Simulation summary

Formula & Case & Theory & Remark & ⟨ε$_{∞}$⟩ \\
\hline
HfO$_{2}$ (polar orthorhombic, No. 29) doped with Sc on 6.25% of cation sites and H on 3.12% of anion sites & zero external stress, random alloy modelled by one Hf$_{30}$Sc$_{2}$O$_{62}$H$_{2}$ SQS & GGA-PBEsol & not checked against measurements & 5.15 \\
tetragonal (P42/nmc) HfO$_{2}$ supercell with 12.5 La atoms per 100 cation sites and 3.12 compensating vacancies per 100 O sites, with the dopants filling consecutive cation planes stacked along [001] of the polar phase & unstrained Hf$_{28}$La$_{4}$O$_{62}$ supercell & r2SCAN+rVV10 & not checked against measurements; the tetragonal cell is distorted, and is tetragonal only on average; the cell is held, and may deform if free; the atoms moved further after the cell was relaxed, which leaves some stress & 4.69 \\
polar o-ZrO$_{2}$ with 12.5% of the cations replaced by Y and 3.12% of the O sites left vacant as compensation & (001) layer biaxially strained by -2%, one Zr$_{28}$Y$_{4}$O$_{62}$ quasirandom cell, no configurational averaging & GGA-PBEsol & not checked against measurements; a more distorted form of the stress-free polar phase is lower & 5.30 \\
m-phase Hf$_{0.5}$Zr$_{0.5}$O$_{2}$ (P21/c) containing magnesium at 6.25% and tantalum at 12.5% of all cations & zero external stress, random alloy modelled by one Hf$_{13}$Zr$_{13}$Ta$_{4}$Mg$_{2}$O$_{64}$ SQS & r2SCAN+rVV10 & not checked against measurements & 4.75 \\
tetragonal P42/nmc Hf$_{0.5}$Zr$_{0.5}$O$_{2}$ with Ag substituting 6.25% of the cation sites and charge-compensating vacancies on 4.69% of the O sites & zero external stress, random alloy modelled by one Hf$_{15}$Zr$_{15}$Ag$_{2}$O$_{61}$ SQS & r2SCAN+rVV10 & not checked against measurements; the tetragonal cell is distorted, and is tetragonal only on average & 4.86 \\
polar orthorhombic (Pca21) HfO2 with K on 6.25% of the cation sites and compensating vacancies on 4.69% of the O sites & stress-free, one quasi-random Hf30K2O61 cell & r2SCAN+rVV10 & not checked against measurements; the polar phase is strongly distorted & 4.59 \\